Calculated properties

Crystal	Space group	Functional	Volume at 300 K with vibrations by PBEsol [Å³ per atom]
GaCr2C MAX phase	P6_3/mmc, No. 194	PBEsol, at 300 K with vibrations	10.88